DFT results

RbGdO$_{2}$ (space group R$\bar{3}$m); r2SCAN meta-GGA; bulk modulus B$_{0}$ 83 GPa
RuRhPt (space group Pmmn); r2SCAN meta-GGA; average Bader volume per Ru atom 13.2 Å^3; average Bader volume per Rh atom 13.6 Å^3; average Bader volume per Pt atom 15.7 Å^3